Simulation summary

crystal, space group, case, method, calculated electronic band gap [eV]
Al2CS, "P-4m2, No. 115", -, HSE, 1.19
Si2CN4, "Aea2, No. 41", "+2.25% shear, axes [001] and [100]", Hartree-Fock, 12.86
SrRhSi6, "P4/mmm, No. 123", -, PBEsol+DMFT, 0.00
WCo, "Pmma, No. 51", "+1.5% equibiaxial strain in (001), other strain components zero", HSE, 0.00